Simulation summary

We ran r2SCAN+rVV10 on a lone Ni ad-atom on Pt(111) and found that its distance to the closest Pt atom at the energetically most favorable site is 2.43 Å, its zad − z_top(clean) at the lowest-energy site is 1.82 Å, its QTAIM (Bader) charge at the minimum-energy site is 0.52 e, its magnitude of the adatom's Hirshfeld magnetic moment (spin only) at the lowest-energy site is 1.28 μ_B and its relative energy of the hcp site with respect to the fcc site is 0.026 eV.